Simulation summary

At the PBEsol on HSE06 geometries level, Ta on Ga's site in wurtzite GaN in P63mc (charge +1, spin 1/2, about Cs symmetry, nucleus: Ga with 4 N at 1.93 to 1.97 Å, 3.28 Å from the atom with the most spin, mean of 2 alike) shows a quadrupole coupling eQVzz/h of ⁶⁹Ga of 14.3 MHz and a net spin on the atom (in its Voronoi cell) of 0.008 electrons.
According to r2SCAN on HSE06 geometries, Ti incorporated on the Ga sublattice adjacent to Zn incorporated on the Ga sublattice (TiGa–ZnGa) in monoclinic Ga₂O₃ (charge +1, spin 1/2, on the Ga site with 4 O at a mean 1.84 Å and the Ga site with 6 O at a mean 2.00 Å, about C1 symmetry, nucleus: Ga with 4 O at 1.81 to 1.91 Å, 1.91 Å from the atom with the most spin) has a quadrupole coupling eQVzz/h of ⁶⁹Ga of 27.6 MHz and a net spin on the atom (in its Voronoi cell) of -0.006 electrons.